DFT-r2SCAN run on tetragonal Sc2Au2Pb (No. 127) finished: G = 38 GPa, E-modulus = 100 GPa
r2SCAN+rVV10 run on tetragonal Li2CaTa2O7 (No. 139) finished: G = 86 GPa, E-modulus = 208 GPa
DFT-r2SCAN run on orthorhombic TaNiAs (No. 62) finished: G = 74 GPa, E-modulus = 199 GPa
DFT-r2SCAN run on TlYTe2 (R-3m) finished: G = 21 GPa, E-modulus = 51 GPa
DFT-r2SCAN run on orthorhombic Gd2Hf5B10C3 (No. 65) finished: G = 177 GPa, E-modulus = 417 GPa
DFT-r2SCAN run on hexagonal MoH (No. 194) finished: G = 153 GPa, E-modulus = 388 GPa
r2SCAN+rVV10 run on rhombohedral Mg3TeO6 (No. 148) finished: G = 78 GPa, E-modulus = 197 GPa
r2SCAN+rVV10 run on hexagonal CsVI3 (No. 194) finished: G = 7 GPa, E-modulus = 19 GPa
DFT-r2SCAN run on CeNi4B (P6/mmm) finished: G = 77 GPa, E-modulus = 200 GPa
DFT-r2SCAN run on hexagonal V4WGaC4 (No. 187), NM calculation finished: G = 193 GPa, E-modulus = 463 GPa
DFT-r2SCAN run on tetragonal Ba2Mo5O6N3 (No. 115) finished: G = 126 GPa, E-modulus = 317 GPa
DFT-r2SCAN run on tetragonal EuRu2Si2 (No. 139) finished: G = 76 GPa, E-modulus = 186 GPa
r2SCAN+U run on ramsdellite MnO2 finished: G = 83 GPa, E-modulus = 210 GPa
DFT-r2SCAN run on LiSc2Ge2 (P4/mbm) finished: G = 55 GPa, E-modulus = 134 GPa
DFT-r2SCAN run on orthorhombic ScSiB (No. 74) finished: G = 120 GPa, E-modulus = 285 GPa
DFT-PBE run on rhombohedral Ni7Cu2Al5 (No. 166) finished: G = 44.8 GPa, E-modulus = 123 GPa
DFT-PBE run on HoB4 (P4/mbm) finished: G = 140 GPa, E-modulus = 334 GPa
DFT-r2SCAN run on orthorhombic V4IrPtB4 (No. 71) finished: G = 132 GPa, E-modulus = 342 GPa
DFT-r2SCAN run on hexagonal Au2CdBi (No. 187) finished: G = 19 GPa, E-modulus = 53 GPa
r2SCAN+rVV10 run on Pb6C24ClF11 (P1) finished: G = 49 GPa, E-modulus = 122 GPa
DFT-PBE run on ZrIr2 (Fd-3m) finished: G = 125.1 GPa, E-modulus = 321 GPa
DFT-PBE run on YHg2 (P6/mmm) finished: G = 26.1 GPa, E-modulus = 69 GPa
r2SCAN+rVV10 run on TlBF4 (C2/c) finished: G = 9 GPa, E-modulus = 24 GPa
r2SCAN+rVV10 run on orthorhombic TlLaHf2S6 (No. 26) finished: G = 36.8 GPa, E-modulus = 95.9 GPa